formula	space group	case	method	remark	Marcus-theory energy barrier to electron capture, initial charge +3 [eV]	classical hole-capture energy barrier from the crossing of the configuration-coordinate curves, initial charge +2 [eV]	E_b (Marcus), hole capture, q = +2 [eV]
wurtzite GaN	P63mc	P on N's site next to interstitial Ga, net spin 0 μB at charge +3 and 1 μB at charge +2, in a metastable form at charge +2	HISS	one charge is never the lowest (negative U); such barriers missed their lab check, and real ones can be far lower	0.14	1.17	1.19